DFT results

When Li5NCl2 in R-3m (-1.5% uniaxial strain along [1-100]) is calculated with r2SCAN, the frequency of the lowest Γ-point optical mode (negative values denote imaginary frequencies) is 104.7 cm^-1, the mean high-frequency relative permittivity is 3.391 and the orientationally averaged refractive index in the long-wavelength limit is 1.842.